First-principles data

r2SCAN+rVV10 gives the etch step (*Si)GeH2(OH) + HCl(g) → *SiH + GeH2Cl(OH)(g) (HCl breaking the last Ge-Si back bond) on H-covered Si(111) with one adatom bound to each topmost Si (1.15 nm² slab model) (remark: its k-points omit Γ, so the gap may be too wide) a theoretical initial thin-slab band gap including surface states of 1.43 eV, a theoretical band gap of the thin slab at the transition state, including surface states of 1.42 eV and a theoretical thin-slab band gap including surface states after the reaction step and removal of any gaseous product of 1.43 eV.
HSE06-D3(BJ)//r2SCAN+rVV10 gives the etch step (*O)3SiBr + HF(g) → (*O)3SiF + HBr(g) (HF replacing Br) on α-cristobalite SiO₂(101) slab terminated by 4.9 single Si–OH groups per nm² of surface (1.63 nm² slab model) a theoretical initial thin-slab band gap including surface states of 7.19 eV, an E_HOMO (slab, before reaction, vs. vacuum) of -8.63 eV, a vacuum-referenced lowest unoccupied eigenvalue of the slab prior to the step of -1.44 eV, a theoretical band gap of the thin slab at the transition state, including surface states of 6.54 eV, a theoretical thin-slab band gap including surface states after the reaction step and removal of any gaseous product of 7.75 eV and a slab HOMO energy vs. vacuum after reaction, with any gas-phase product removed of -9.14 eV.
HSE06-D3(BJ)//r2SCAN+rVV10 predicts that the etch step (*N)3SiF + HCl(g) → (*N)2SiClF + *NH (HCl breaking the Si-N back bond) on amorphous Si₃N₄ surface terminated with 4.3 NH₂ and 4.3 NH per nm² (at the silicon atom that originally has one 1.61 Å Si-F bond and 1.74, 1.74 and 1.75 Å Si-N bonds, losing the 1.74 Å bond, 1.16 nm² per cell) (remark: one patch of a glass that a learned potential made; one site of one small amorphous model; the surface is metastable, as it has a lower form) has a theoretical initial thin-slab band gap including surface states of 4.51 eV, an E_HOMO (slab, before reaction, vs. vacuum) of -5.37 eV and a vacuum-referenced lowest unoccupied eigenvalue of the slab prior to the step of -0.86 eV.